Simulation summary

Crystal; System; Theory; Remark; Result
MgO; (Ga_Mg–Na_Mg) defect complex, charge -1, spin 1/2, about C2v symmetry, nucleus: O with 4 Mg at 2.02 to 2.12 Å, 1 Ga at 2.09 Å and 1 Na at 2.23 Å, 2.09 Å from the atom with the most spin, mean of 2 alike; HSE06; this charge is never the stable one; "isotropic part of the ¹⁷O hyperfine tensor -114 MHz; axial component of the ¹⁷O hyperfine tensor, (A∥ − A_iso)/2 -10.9 MHz; oxygen-17 quadrupole coupling constant (QCC) -2.31 MHz; quadrupole asymmetry parameter 0.87; integrated spin magnetization in the atom's Voronoi volume 0.073 electrons; atomic s spin population ρ_s (PAW sphere) 0.012 electrons"
hydroxylated α-cristobalite SiO2(101) (single silanols, 4.9 OH/nm²); band of the bend of OH bonded to Si (one mode per cell) at the reacting site before the step O-HfCl(OH)2* + H2O → O-Hf(OH)3* + HCl (earlier: HfCl4 binds at O-H and loses Cl as HCl, then H2O replaces the grafted group's Cl with OH, releasing HCl (twice)), 1.6 nm² cell; rev-vdW-DF2; such values missed their lab check in r2SCAN+rVV10; harmonic frequency ω 1036 cm⁻¹